First-principles data

compound, symmetry, system, theory, remark, result, measured
MgZnTe₂, No. 115, under uniaxial strain of -1.2% in the [001] direction, rSCAN, -, calculated smallest direct gap 2.037 eV, -
Tl₃IBr₂, No. 71, -, DFT-PBEsol, -, calculated smallest direct gap 1.726 eV, -
Ba₂Ag₂SeTeF₂, No. 99, -, DD-RSH-CAM, -, calculated smallest direct gap 2.844 eV, -
SiGe, No. 164, -, GW (G0W0@HSE06), -, calculated smallest direct gap 1.089 eV, -
Cd₂Zn₃S₃Te₂, No. 160, -, hybrid DFT (HSE06), -, calculated smallest direct gap 0.622 eV; harmonic average of the effective mass of holes over crystal directions 0.336 m_e, -
anti-La2O3-type Mg₃N₂, -, -, DFT-PBEsol, -, calculated smallest direct gap 1.673 eV, "Mg3N2 (anti-bixbyite, Ia-3): band gap = 2.8 eV"
GeSi7C8, F-43m, on the lattice of SnSi7C8, mBJ, -, calculated smallest direct gap 2.390 eV, -
CsRbHOI, No. 8, -, SCAN0, "doubtful: the cells may differ in a second way, such as a distortion that only some of them made, so their differences needn't come from the stated change", calculated smallest direct gap 5.692 eV, -